DFT results

| compound | system | method | remark | energy of the heaped or upright form less the flat-lying form [eV] |
|---|---|---|---|---|
| Au_4/GaAs(110) (clean surface) | unreacted with the surface | DFT (PBEsol) | the same calculation in r2SCAN+rVV10 missed its lab check; the flat form isn't level | 0.66 |
| a 5-atom Ag cluster on Ru(0001), with a full layer of H in fcc hollows | unreacted with the surface | r2SCAN+rVV10 | this method missed its lab check | -0.12 |
| Cu_5 on low-temperature (α) cristobalite SiO<sub>2</sub>(101), 4.9 F·nm⁻² | unreacted with the surface | DFT (PBEsol) | the same calculation in r2SCAN+rVV10 missed its lab check; the program warned about an electronic state | -0.22 |
| Au2/Mo(110) | unreacted with the surface | RPBE | the same calculation in r2SCAN+rVV10 missed its lab check; the heaped form may be barely stable, or a saddle | 1.57 |
| a 4-atom Pt cluster on W(110) | unreacted with the surface | RPBE | the same calculation in r2SCAN+rVV10 missed its lab check | 1.97 |
| α-Al<sub>2</sub>O<sub>3</sub>(0001)-supported Al_2 cluster (bare support) | unreacted with the surface | r2SCAN+rVV10 | this method missed its lab check | -0.19 |
| homoepitaxial Rh cluster of 5 atoms on Rh(111) | unreacted with the surface | RPBE | the same calculation in r2SCAN+rVV10 missed its lab check; its magnetic state differs between methods | 0.68 |
| Mn_4 on single-layer WSe<sub>2</sub> | unreacted with the surface | DFT (PBEsol) | the same calculation in r2SCAN+rVV10 missed its lab check | -0.49 |
| Ir_2/β-Si<sub>3</sub>N<sub>4</sub>(10-10) with surface NH<sub>2</sub> and NH densities of 4.5 and 4.5 nm⁻², respectively | unreacted with the surface | r2SCAN+rVV10 | this method missed its lab check; may include a change of the surface itself; an atom lies within the surface; a lower flat form between the capping groups may have been missed; rests on an intact structure that is metastable against reacting with the surface | 0.14 |
| Ir_3/TaC(100) (clean surface) | unreacted with the surface | RPBE | the same calculation in r2SCAN+rVV10 missed its lab check | 0.76 |
| 4-atom Ti cluster on single-layer hexagonal BN | unreacted with the surface | r2SCAN+rVV10 | this method missed its lab check | 0.23 |
| a 5-atom Ag cluster on Ir(111) | unreacted with the surface | DFT (PBEsol) | the same calculation in r2SCAN+rVV10 missed its lab check | 0.56 |
| 5-atom copper cluster on an unsupported MoS<sub>2</sub> monolayer with one out of 16 upper-layer S atoms missing | unreacted with the surface | rev-vdW-DF2 | the same calculation in r2SCAN+rVV10 missed its lab check; the flat form isn't level | -0.64 |
| Ti_4/TiN(100) (clean surface) | unreacted with the surface | r2SCAN+rVV10 | this method missed its lab check | 2.30 |
| a 2-atom Ir cluster on bare RuO2(110) | unreacted with the surface | RPBE | the same calculation in r2SCAN+rVV10 missed its lab check; rests on an intact structure that is metastable against reacting with the surface; the slab's magnetism may be an artefact | 1.44 |
| Sb2 cluster on H-terminated Si(111) (one H per top Si atom) | unreacted with the surface | DFT (PBEsol) | the same calculation in r2SCAN+rVV10 missed its lab check; rests on an intact structure that is metastable against reacting with the surface | 0.02 |